DFT results

OsSi in Pm-3m by PBEsol on rescaled r2SCAN geometries → bulk electronic density of states at E_F 0.135 states/(eV atom)
Ni2Al3 in P-3m1 by RPBE on rescaled r2SCAN geometries → bulk electronic density of states at E_F 0.286 states/(eV atom)